First-principles data

[HSE06 hybrid DFT] macedonite (PbTiO3), P(O), site 1b, first coordination shell 1 × Ti, average site–Ti distance 1.76 Å (remark: a lower state may be missing; not checked against measurements): highest stable charge = 7 e